[ωB97X-D3(BJ)] gaseous SiH(NH2)2, name: diamidohydridosilicon: zero-point vibrational energy (ZPVE) = 1.627 eV, minimum harmonic frequency ω_min = 188 cm⁻¹, harmonic wavenumber of the highest-frequency mode = 3724 cm⁻¹
[ωB97X-D3(BJ)] gaseous GaMe2Ph⁻, doublet, anion of: dimethyl(phenyl)gallium: zero-point vibrational energy (ZPVE) = 4.365 eV
[ωB97X-D3(BJ)] gaseous ZnCl2(NCMe)⁻, doublet, in loosely held pieces, anion of: (acetonitrile)dichlorozinc: zero-point vibrational energy (ZPVE) = 1.307 eV
[ωB97X-D3(BJ)] gaseous TeO⁻, doublet, anion of: tellurium monoxide: zero-point vibrational energy (ZPVE) = 0.045 eV, harm. freq. = 726 cm⁻¹
[ωB97X-D3(BJ)] gaseous MgCl(SMe), name: chloro(methanethiolato)magnesium: zero-point vibrational energy (ZPVE) = 1.103 eV, minimum harmonic frequency ω_min = 61 cm⁻¹, harmonic wavenumber of the highest-frequency mode = 3164 cm⁻¹
[ωB97X-D3(BJ)] gaseous VO2Br⁻, doublet, anion of: bromodioxovanadium: zero-point vibrational energy (ZPVE) = 0.177 eV
[ωB97X-D3(BJ)] gaseous RuCp⁺, singlet, cation of: (cyclopentadienyl)ruthenium: zero-point vibrational energy (ZPVE) = 2.339 eV
[ωB97X-D3(BJ)] gaseous Nb(OEt)3⁺, doublet, cation of: triethoxoniobium: zero-point vibrational energy (ZPVE) = 5.782 eV
[ωB97X-D3(BJ)] gaseous MoSCl4⁻, doublet, anion of: tetrachlorosulfidomolybdenum: zero-point vibrational energy (ZPVE) = 0.191 eV, minimum harmonic frequency ω_min = 54 cm⁻¹, harmonic wavenumber of the highest-frequency mode = 625 cm⁻¹
[ωB97X-D3(BJ)] gaseous HfCp2Cl2⁻, doublet, anion of: dichlorobis(cyclopentadienyl)hafnium: zero-point vibrational energy (ZPVE) = 4.647 eV
[ωB97X-D3(BJ)] gaseous ZnEtCl, name: chloro(ethyl)zinc: zero-point vibrational energy (ZPVE) = 1.806 eV
[ωB97X-D3(BJ)] gaseous Nb(OH)3⁺, doublet, cation of: trihydroxoniobium: zero-point vibrational energy (ZPVE) = 1.058 eV, minimum harmonic frequency ω_min = 33 cm⁻¹, harmonic wavenumber of the highest-frequency mode = 3885 cm⁻¹
[ωB97X-D3(BJ)] gaseous GaMe(OH)2⁻, doublet, anion of: dihydroxo(methyl)gallium: zero-point vibrational energy (ZPVE) = 1.652 eV
[ωB97X-D3(BJ)] gaseous HO2⁺, triplet, cation of: hydroperoxyl radical: zero-point vibrational energy (ZPVE) = 0.360 eV
[ωB97X-D3(BJ)] gaseous IrO2Br2⁺, singlet, cation of: dibromodioxoiridium: zero-point vibrational energy (ZPVE) = 0.231 eV, minimum harmonic frequency ω_min = 99 cm⁻¹, harmonic wavenumber of the highest-frequency mode = 1090 cm⁻¹
[ωB97X-D3(BJ)] gaseous Ni(vtms)(CO)2⁻, doublet, anion of: dicarbonyl(vinyltrimethylsilane)nickel: zero-point vibrational energy (ZPVE) = 4.629 eV
[ωB97X-D3(BJ)] gaseous PbCl2⁺, doublet, cation of: lead dichloride: zero-point vibrational energy (ZPVE) = 0.048 eV
[ωB97X-D3(BJ)] gaseous BF(NH2)2, name: diaminofluoroborane: zero-point vibrational energy (ZPVE) = 1.645 eV, minimum harmonic frequency ω_min = 276 cm⁻¹, harmonic wavenumber of the highest-frequency mode = 3755 cm⁻¹
[ωB97X-D3(BJ)] gaseous CoO⁻, quintet, anion of: cobalt monoxide (remark: a ground state's spin is unsure): zero-point vibrational energy (ZPVE) = 0.053 eV, harm. freq. = 848 cm⁻¹
[ωB97X-D3(BJ)] gaseous SnCl4(PMe3)⁺, doublet, in loosely held pieces, cation of: tetrachloro(trimethylphosphine)tin: zero-point vibrational energy (ZPVE) = 3.245 eV
[ωB97X-D3(BJ)] gaseous BMe2Cl⁺, doublet, cation of: chlorodimethylborane: zero-point vibrational energy (ZPVE) = 2.052 eV
[ωB97X-D3(BJ)] gaseous InBrI⁺, singlet, cation of: bromoiodoindium: zero-point vibrational energy (ZPVE) = 0.044 eV
[ωB97X-D3(BJ)] gaseous Ti(OiPr)2⁺, doublet, cation of: diisopropoxotitanium: zero-point vibrational energy (ZPVE) = 5.381 eV
[ωB97X-D3(BJ)] gaseous CHF2CF2⁻, singlet, anion of: 1,1,2,2-tetrafluoroethyl radical: zero-point vibrational energy (ZPVE) = 0.832 eV, minimum harmonic frequency ω_min = 108 cm⁻¹, harmonic wavenumber of the highest-frequency mode = 3002 cm⁻¹